First-principles data

A neutral Sr interstitial in SrAg3Ga2 (space group P6/mmm) (36-atom cell) was studied in HSE06, where its density of states within about 0.4 eV of the Fermi level equals 0.370 states/eV per atom.